First-principles data

According to PBEsol, the (110) surface of NiH [Fm-3m] (3.9 Å film) has an electron work function of 4.51 eV.
According to LDA, the WGeSi(100) surface [I4mm, No. 107] (6.6 Å slab) has an electron work function of 5.09 eV.
At the r2SCAN level, the NiAuSn₈(010) surface [C222, No. 21] (11.6 Å slab) shows an electron work function of 4.21 eV.
According to LDA, a free-standing 2D crystal of ZrSeTe [P-3m1, No. 164] (3-layer slab) has an electron work function of 5.17 eV.